{"compound": "Sc4Co3Ge", "space_group": "No. 123", "method": "rMS-RPBEl", "density of states within about 0.4 eV of the Fermi energy [states/eV per atom]": 0.352, "degree of spin polarisation around EF [%]": 30.08, "maximum site-projected spin moment [μB]": 1.096}
{"compound": "Co2GaAl(110) slab", "space_group": "No. 225", "system": "6.0 Å film", "method": "DFT-r2SCAN", "remark": "doubtful: the cells may be in different spin or electronic states, so their differences needn't come from the stated change", "E_vac − EF [eV]": 4.87}
{"compound": "Li2In2SiS6", "space_group": "No. 9", "system": "neutral V_In defect (site 2 of 2), 44-atom cell, from the pure elements", "method": "r2SCAN+D4", "remark": "doubtful: it includes the strain energy of another functional's geometry", "energy of formation [eV]": 4.75}
{"compound": "MgNbCo2", "space_group": "Fm-3m", "method": "HISS", "density of states within about 0.2 eV of the Fermi energy [states/eV per atom]": 0.427, "degree of spin polarisation around EF [%]": 5.67, "maximum site-projected spin moment [μB]": 1.753}
{"compound": "YScCS", "space_group": "R3m", "system": "(11-20) surface, 8.9 Å film", "method": "DFT-HSE06", "ionisation energy [eV]": 3.55}
{"compound": "Ni3Ti-type TiPt3", "system": "Hf_Pt defect (site 1 of 2), 1 in 24", "method": "HSE12", "density of states within about 0.4 eV of the Fermi energy [states/eV per atom]": 0.246}
{"compound": "Mg2La3In4(010) slab", "space_group": "No. 12", "system": "7.4 Å film", "method": "DFT-r2SCAN", "density of states within about 0.2 eV of the Fermi energy [states/eV per atom]": 0.904}
{"compound": "Pd2GeSi(110) slab", "space_group": "No. 99", "system": "19.3 Å film", "method": "DFT-HSE06", "theoretical band gap Eg [eV]": 0.00}
{"compound": "In6AlSb7", "space_group": "No. 119", "system": "neutral V_Sb defect (site 4 of 4), 28-atom cell", "method": "optB88-vdW", "theoretical energy of the lowest unoccupied state relative to the highest occupied state [eV]": 0.000}
{"compound": "C15 TaCo2", "space_group": "No. 227", "method": "PBEsol+DMFT", "largest lasting magnetic moment of any d shell in the paramagnetic regime [μB]": 0.261, "largest instantaneous d-electron local moment [μB]": 1.499}
{"compound": "Ta4Ru", "space_group": "No. 87", "method": "DFT-r2SCAN", "density of states within about 0.2 eV of the Fermi energy [states/eV per atom]": 0.590}
{"compound": "MoCo2Ni", "space_group": "No. 139", "system": "neutral V_Ni defect, 32-atom cell", "method": "DFT-PBEsol", "density of states within about 0.4 eV of the Fermi energy [states/eV per atom]": 1.194}
{"compound": "Rb2Co2NiS4(110) slab", "space_group": "No. 69", "system": "7.3 Å film", "method": "vdW-DF2", "maximum site-projected spin moment [μB]": 1.542}
{"compound": "TiCoNiCu(110) slab", "space_group": "No. 99", "system": "4.2 Å film", "method": "AM05", "remark": "doubtful: the average over energy may be far from the value at the Fermi level itself, and can even change the other way", "density of states within about 0.2 eV of the Fermi energy [states/eV per atom]": 0.975}
{"compound": "L12 Pt3Al(311) slab", "system": "7.0 Å film", "method": "MEAM (force field)", "surface energy [J m⁻²]": 2.27}
{"compound": "Ti6CuSe2", "space_group": "No. 189", "method": "DFT-r2SCAN", "density of states within about 0.4 eV of the Fermi energy [states/eV per atom]": 0.667}